Simulation summary

[harmonic transition-state theory on r²SCAN+rVV10//rev-vdW-DF2] the reaction Mo((CH3)3CN)2(N(CH3)2)2* → Mo(CH3C(CH2)(CH3)N)((CH3)3CN)(N(CH3)2)2* + H* on Mo(321) precovered with 5.4 Al per nm², 1.67 nm² cell (remark: the same calculation in rev-vdW-DF2 missed its lab check on clean surfaces' barriers; may be too fast, as any rise to the separated fragments isn't counted): log10 of the forward rate constant in s⁻¹ (200 °C) = 7.7, log10 of the forward rate constant in s⁻¹ (300 °C) = 8.9, log10 of the forward rate constant in s⁻¹ (400 °C) = 9.7, log10 of the reaction probability per collision from the gas (300 °C) = 0.0
[harmonic transition-state theory on r²SCAN+rVV10//rev-vdW-DF2] reaction Rh(acac)(cod)* + O* → Rh(cyclo[CH2CH2CHCHCH2CHCHCH])(acac)* + OH* on Rh(111), acac: acetylacetonate, cod: 1,5-cyclooctadiene (remark: the same calculation in rev-vdW-DF2 missed its lab check on barriers; the slab's lower magnetic state isn't used): log10 of the forward rate constant in s⁻¹ (200 °C, per site at unit coverages) = -3.0, log10 of the forward rate constant in s⁻¹ (300 °C, per site at unit coverages) = -0.2, log10 of the forward rate constant in s⁻¹ (400 °C, per site at unit coverages) = 1.9, log10 of the backward rate constant in s⁻¹ (300 °C, per site at unit coverages) = -2.4
[harmonic transition-state theory on r²SCAN+rVV10//rev-vdW-DF2] the reaction Ru(EtCp)(dmpd)* + O* → Ru(CH3C(CH)CHC(CH2)CH3)(EtCp)* + OH* on Ru(10-15), dmpd: 2,4-dimethylpentadienyl (remark: the same calculation in rev-vdW-DF2 missed its lab check on barriers; a lower minimum lies just before the saddle): log10 of the forward rate constant in s⁻¹ (200 °C, per site at unit coverages) = 12.5, log10 of the forward rate constant in s⁻¹ (300 °C, per site at unit coverages) = 12.5, log10 of the forward rate constant in s⁻¹ (400 °C, per site at unit coverages) = 12.5
[harmonic transition-state theory on r²SCAN+rVV10//rev-vdW-DF2] hydrogen transfer from adsorbed hfac to the Ir(211) surface to form CF3C(O)CC(CF3)O* + H*, hfac: hexafluoroacetylacetonate (remark: the same calculation in rev-vdW-DF2 missed its lab check on barriers): log10 of the forward rate constant in s⁻¹ (200 °C) = 5.4, log10 of the forward rate constant in s⁻¹ (300 °C) = 6.7, log10 of the forward rate constant in s⁻¹ (400 °C) = 7.7, log10 of the backward rate constant in s⁻¹ (300 °C, per site at unit coverages) = 3.2
[harmonic transition-state theory on r²SCAN+rVV10//rev-vdW-DF2] reaction AlH* → Al* + H* on Al-terminated θ-CuAl2(001) (remark: the same calculation in rev-vdW-DF2 missed its lab check on barriers): log10 of the forward rate constant in s⁻¹ (200 °C) = 7.8, log10 of the forward rate constant in s⁻¹ (300 °C) = 8.8, log10 of the forward rate constant in s⁻¹ (400 °C) = 9.5, log10 of the backward rate constant in s⁻¹ (300 °C, per site at unit coverages) = 9.3
[harmonic transition-state theory on rev-vdW-DF2] the reaction SiF(CH3)2* → SiFCH3* + CH3* on W(110) (remark: this method missed its lab check on barriers): log10 of the forward rate constant in s⁻¹ (200 °C) = 7.7, log10 of the forward rate constant in s⁻¹ (300 °C) = 8.6, log10 of the forward rate constant in s⁻¹ (400 °C) = 9.2, log10 of the backward rate constant in s⁻¹ (300 °C, per site at unit coverages) = 4.1
[harmonic transition-state theory on rev-vdW-DF2] the reaction Mo((CH3)3CNH)(NH3)* → Mo((CH3)3CNH)(NH2)* + H* on Mo/N-terminated β-Mo2N(001) (remark: this method missed its lab check on barriers; the program warned about an electronic state): log10 of the forward rate constant in s⁻¹ (200 °C) = 8.3, log10 of the forward rate constant in s⁻¹ (300 °C) = 9.0, log10 of the forward rate constant in s⁻¹ (400 °C) = 9.5, log10 of the backward rate constant in s⁻¹ (300 °C, per site at unit coverages) = -1.8
[harmonic transition-state theory on rev-vdW-DF2] fragmentation of surface-bound CHCHCHCCCH into surface-bound CHCHCHCC and CH on the silicon-terminated (10-11) face of MoSi2 in its hexagonal form (remark: this method missed its lab check on barriers): log10 of the forward rate constant in s⁻¹ (200 °C) = -2.5, log10 of the forward rate constant in s⁻¹ (300 °C) = 0.2, log10 of the forward rate constant in s⁻¹ (400 °C) = 2.2, log10 of the backward rate constant in s⁻¹ (300 °C, per site at unit coverages) = -1.7